DFT results

amorphous silicon magnesium lithium oxide (Mg/(Si+Mg+Li) = 0.4, Li/(Si+Mg+Li) = 0.1) / r2SCAN+rVV10 (remark: a learned potential made the glass; this method failed its lab check; its conductivities tend to be low) / Allen–Feldman thermal conductivity κ_AF at 300 K: 1.05 W/m·K / thermal diffusivity coefficient at 300 K: 0.484 mm²/s